DFT results

crystal	system	method	remark	harmonic free energy of adsorption at 10 Pa (200 °C) [eV]	harmonic free energy of adsorption at 10 Pa (300 °C) [eV]	harmonic free energy of adsorption at 10 Pa (400 °C) [eV]
SiClI₃ on Si-terminated tetragonal MoSi₂(112)	-	r²SCAN+rVV10//rev-vdW-DF2	the same calculation in rev-vdW-DF2 missed its lab check on binding energies; an adsorbate has partly split	-0.62	-0.37	-0.12
AlCl_ads on rhodium (111)	-	rev-vdW-DF2	this method missed its lab check on binding energies	-2.16	-1.93	-1.69
CH3Br adsorbed on Si-terminated C54-TiSi2(111)	-	optB88-vdW//rev-vdW-DF2	the same calculation in rev-vdW-DF2 missed its lab check on binding energies	0.68	0.90	1.11
1,3-CHD/Ru(0001)	chd: 1,3-cyclohexadiene	r²SCAN+rVV10//rev-vdW-DF2	the same calculation in rev-vdW-DF2 missed its lab check on binding energies	-1.57	-1.29	-1.01
CH₂NH* on Al-terminated θ-CuAl₂(001)	-	rev-vdW-DF2	this method missed its lab check on binding energies	-1.17	-0.90	-0.63
SiH₂Br₂_ads on molybdenum (110)	-	optB88-vdW//rev-vdW-DF2	the same calculation in rev-vdW-DF2 missed its lab check on binding energies; some starts fell apart, so it may be short-lived	-1.34	-1.08	-0.82
CH2NH adsorbed on Co/Si-terminated CoSi2(110)	-	optB88-vdW//rev-vdW-DF2	the same calculation in rev-vdW-DF2 missed its lab check on binding energies	-0.69	-0.43	-0.17
SiClF₃/Ti₅Si₃(0001) with mixed Si/Ti termination	-	r²SCAN+rVV10//rev-vdW-DF2	the same calculation in rev-vdW-DF2 missed its lab check on binding energies; run without spin, with rev-vdW-DF2's change with spin added; the program warned about an electronic state; some starts fell apart, so it may be short-lived	-0.69	-0.43	-0.17
SiI2 adsorbed on Ru/Si-terminated CsCl-type RuSi(110)	-	optB88-vdW//rev-vdW-DF2	the same calculation in rev-vdW-DF2 missed its lab check on binding energies; some starts fell apart, so it may be short-lived	-1.31	-1.05	-0.79
SiH₂I₂(ads) on HfSi(210) (Si-term., b < c < a)	-	optB88-vdW//rev-vdW-DF2	the same calculation in rev-vdW-DF2 missed its lab check on binding energies; some starts fell apart, so it may be short-lived	-0.69	-0.42	-0.15
AlCl₃/IrAl(110) with mixed Al/Ir termination	-	RPBE//rev-vdW-DF2	the same calculation in rev-vdW-DF2 missed its lab check on binding energies	0.19	0.45	0.69
Hacac on Ir(211)	Hacac: acetylacetone (enol)	RPBE//rev-vdW-DF2	the same calculation in rev-vdW-DF2 missed its lab check on binding energies	0.67	0.97	1.27
Al(C₂H₅)F₂ adsorbed on the Al-terminated Al₃Ti(110) surface	-	rev-vdW-DF2	this method missed its lab check on binding energies	-0.55	-0.27	0.01
RuCl₂(CO)₃ adsorbed on the Al-terminated RuAl(100) surface	-	rev-vdW-DF2	this method missed its lab check on binding energies; some starts fell apart, so it may be short-lived	-3.05	-2.77	-2.49
SiClI₃/NiSi(111) with mixed Ni/Si termination	-	optB88-vdW//rev-vdW-DF2	the same calculation in rev-vdW-DF2 missed its lab check on binding energies	0.49	0.76	1.02
SiI₂ on Si-terminated tetragonal WSi₂(112)	-	rev-vdW-DF2	this method missed its lab check on binding energies; a pose with a barely broken bond is lower; some starts fell apart, so it may be short-lived	-1.08	-0.81	-0.54
O₂* on the Ni-terminated δ-Ni₂Si(100) surface (axes b < a < c)	-	r²SCAN+rVV10//rev-vdW-DF2	the same calculation in rev-vdW-DF2 missed its lab check on binding energies; some starts fell apart, so it may be short-lived	-0.58	-0.34	-0.10
Al(CH3CH(CH2)CH3)2F adsorbed on Al-terminated Al3Ta(110)	-	optB88-vdW//rev-vdW-DF2	the same calculation in rev-vdW-DF2 missed its lab check on binding energies	-0.47	-0.16	0.15
SiH4 adsorbed on Si-terminated NbSi2(10-12)	-	r²SCAN+rVV10//rev-vdW-DF2	the same calculation in rev-vdW-DF2 missed its lab check on binding energies; some starts fell apart, so it may be short-lived	0.24	0.48	0.72
Al(EtCp)(CH3)2 adsorbed on Al/Co-terminated CoAl(110)	-	r²SCAN+rVV10//rev-vdW-DF2	the same calculation in rev-vdW-DF2 missed its lab check on binding energies; some starts fell apart, so it may be short-lived; the slab's lower magnetic state isn't used	-1.53	-1.18	-0.84
HCl adsorbed on Si-terminated MnP-type RhSi(011) (axes b < a < c)	-	optB88-vdW//rev-vdW-DF2	the same calculation in rev-vdW-DF2 missed its lab check on binding energies	0.59	0.79	0.98